{"formula": "vanadium diphosphide", "sg": "#12", "xc": "r2SCAN meta-GGA", "net moment [μB per atom]": 0.00}
{"formula": "YZr4N4", "sg": "I4/m", "xc": "r2SCAN meta-GGA", "net moment [μB per atom]": 0.00}
{"formula": "La3Au8Al3", "sg": "C2/m", "xc": "r2SCAN meta-GGA", "net moment [μB per atom]": 0.00}
{"formula": "A15 Mo3Ga", "sg": "Pm-3n", "xc": "r2SCAN meta-GGA", "net moment [μB per atom]": 0.00}
{"formula": "K2Mg2Si2O7", "sg": "#162", "xc": "r2SCAN meta-GGA", "net moment [μB per atom]": 0.00}
{"formula": "La4Sn3", "sg": "#220", "xc": "HSE06 hybrid DFT", "net moment [μB per atom]": 0.00}
{"formula": "HfTiAl", "sg": "#164", "xc": "r2SCAN meta-GGA", "net moment [μB per atom]": 0.26}
{"formula": "LaCoO3", "sg": "R-3c", "xc": "r2SCAN+U", "net moment [μB per atom]": 0.00, "experiment": "LaCoO3 (phase not stated): saturation moment per atom = 0.14 μB (film, 10 K, epitaxially strained on LSAT(111))"}
{"formula": "4H-barium manganite", "xc": "r2SCAN+U", "net moment [μB per atom]": 0.00}
{"formula": "Rb2CuTaS4", "sg": "#70", "xc": "HSEsol", "net moment [μB per atom]": 0.00}
{"formula": "Sc3ZrO", "sg": "#160", "xc": "r2SCAN meta-GGA", "remark": "the magnetic order is undecided", "net moment [μB per atom]": 0.00}
{"formula": "K2Ni3F8", "sg": "R-3m", "xc": "r2SCAN+U", "remark": "the magnetic order is undecided", "net moment [μB per atom]": 0.46}